PET-MAD-S 1.6 (machine-learned potential) run on orthorhombic zirconium tin lead hydride (Zr2SnPbH6) (Amm2, no. 38) (remark: doubtful: the cell and its end members may not have kept one structure) finished: alloy formation enthalpy from the Cmcm parent compounds ZrSnH3 and ZrPbH3 = 6.091 meV per atom